Zr2CrAu (Fm-3m) by WC => N(E) within ~0.2 eV of EF 1.030 states/eV per atom, average band velocity magnitude at EF 2.821 10⁵ m/s
TaTiW6 (P4/mmm, No. 123) by LAK => volume 16 Å³/atom
AcF2I (P-3m1, No. 164), -1.6% uniaxial deformation along [1-100] by rVV10 => strain-induced change in total energy 1.671 meV atom⁻¹, uniaxial stress (tension positive) -1.395 GPa
LiPd2Sn (Fm-3m) by BEEF-vdW => ΔEf -0.6 eV/atom
Sc2Pd2Zn (C2/m, No. 12) by rev-vdW-DF2 => N(E) within ~0.4 eV of EF 0.725 states/eV per atom
La2CuSi3 (P-6m2, No. 187) by PET-OMat-S (machine-learned potential) => ΔEf -0.7 eV/atom
vanadium aluminum carbide MAX phase (P6_3/mmc, No. 194), +4.5% uniaxial deformation along [1-100] by r2SCAN => N(E) within ~0.2 eV of EF 0.578 states/eV per atom, strain-induced change in total energy 21.97 meV atom⁻¹, uniaxial stress (tension positive) 12.83 GPa
La4PdAg3 (P4/mmm, No. 123) by MS2 (remark: doubtful: it includes the strain energy of another functional's geometry) => ΔEf -0.3 eV/atom
Li4OCl2 (I4/mmm) by r2SCAN => electron effective mass 0.54 m0
RhNiCuSn (F-43m, No. 216) by r2SCAN => ΔEf -0.2 eV/atom
ordered Mg0.2Cd0.8Se (R3m, No. 160), (0001)-plane biaxial strain: -2.4% by PET-OMAD-S (machine-learned potential) => volume 27 Å³/atom
CdMg3S2Te2 (Pm, No. 6) by rVV10 => calculated Eg 0.8 eV
KHCl2 (R-3m, No. 166) by r2SCAN => unit-cell parameter a 4.871 Å, length of lattice vector c 17.95 Å, density ρ 1.499 g/cc, average nearest-neighbor distance 1.954 Å
SrLaPSe (R3m, No. 160), (0001)-plane biaxial strain: +1.6% by vdW-DF2 => strain-induced change in total energy 4.758 meV atom⁻¹, half-trace of the in-plane stress tensor (compression negative) 1.496 GPa
wurtzite cadmium(II) sulfide (P6_3mc, No. 186), uniaxial ε_[1-100] = -2.25%, ε⊥ = 0 by optB86b-vdW => strain-induced change in total energy 3.778 meV atom⁻¹, uniaxial stress (tension positive) -1.817 GPa
LuH2Se2Cl (P2_1/m, No. 11) by PBEsol => Hill-averaged shear modulus GH 7.85 GPa, Hill-averaged Young's modulus 20.72 GPa, isotropic Poisson ratio (VRH) 0.319, aggregate compressional wave velocity VP 2.357 km s⁻¹, transverse elastic wave velocity in the polycrystal 1.214 km s⁻¹
Sn3Ge8Pb (P3m1, No. 156), (11-20)-plane biaxial strain: -2.25% by GFN1-xTB (tight binding) (remark: without LO-TO splitting) => highest-frequency Γ mode without LO–TO splitting 251 cm^-1
ordered InSe0.75S0.25 (Cm, No. 8) by rVV10 (remark: without LO-TO splitting) => highest-frequency Γ mode without LO–TO splitting 256 cm^-1
PbGeTe4 (I422) by sX-LDA => N(E) within ~0.4 eV of EF 0.156 states/eV per atom
KRhSe2 (R-3m, No. 166) by LDA => calculated Eg 0.6 eV
Zr4AlSiN2 (P-6m2, No. 187) by r2SCAN+rVV10 (remark: doubtful: it includes the strain energy of another functional's geometry) => ΔEf -1.3 eV/atom
Ba2Bi2O5 (P2_1/c, No. 14) by r2SCAN (remark: without LO-TO splitting) => highest-frequency Γ mode without LO–TO splitting 596 cm^-1
Cu2HgSnSe3Te (Cm, No. 8), (010)-plane biaxial strain: -1.5% by HSE06 => strain-induced change in total energy 3.586 meV atom⁻¹, half-trace of the in-plane stress tensor (compression negative) -1.465 GPa
Pb3Sn3S2Se4 (P-3m1, No. 164) by SG4 (remark: without LO-TO splitting) => highest-frequency Γ mode without LO–TO splitting 226 cm^-1